At the r²SCAN level, Y3B in R-3m (on the lattice of Y3C) shows a calculated band gap of 0.00 eV.
According to GGA-PBEsol, Ti$_{3}$Si$_{5}$C$_{8}$ in P3m1 (-1% biaxial strain in the (11-20) plane) has a calculated band gap of 0.74 eV.
According to GGA-PBEsol, MgBeSi$_{2}$As$_{4}$ in I$\bar{4}$ (-2% biaxial strain in the (001) plane) has a calculated band gap of 1.01 eV.
According to HSE, InMnGaCl$_{6}$ in P312 (spins alternating (10-10) planes) has a calculated band gap of 2.96 eV.
At the r²SCAN level, BaScAgSe$_{3}$ in P2$_{1}$/m shows a calculated band gap of 0.93 eV.
In experiments on unstrained Cu2MnGeS4 (Pmn21), the band gap is 1.9 eV. At the rVV10 level, Cu$_{2}$MnGeS$_{4}$ in I$\bar{4}$2m (+2% biaxial strain in the (001) plane) shows a calculated band gap of 0.00 eV.
At the GW (G₀W₀@r2SCAN) level, C$_{20}$H$_{17}$ClN$_{2}$O$_{4}$ in P1 (at 8 GPa) shows a calculated band gap of 4.91 eV.
At the HSE level, WMoN2 in P-6m2 shows a calculated band gap of 0.00 eV.
According to HSE, La$_{2}$AuZnSi$_{2}$ in P$\bar{6}$m2 has a calculated band gap of 0.00 eV.
At the HSE level, Mn2CuGaN in P4/mmm (remark: not the ground state) shows a calculated band gap of 0.00 eV.
At the r²SCAN level, Zr$_{5}$Cu$_{2}$Al in I4/mmm shows a calculated band gap of 0.00 eV.
At the LDA level, ScH3 in R-3c (at 10 GPa) shows a calculated band gap of 0.00 eV.